Calculated properties

## LiNiSn2 (space group P-3m1)
LAK results
electronic DOS in a window of about ±0.2 eV centered on the Fermi energy: 0.426 states/eV per atom
Fermi-surface average of vF: 7.479 10⁵ m/s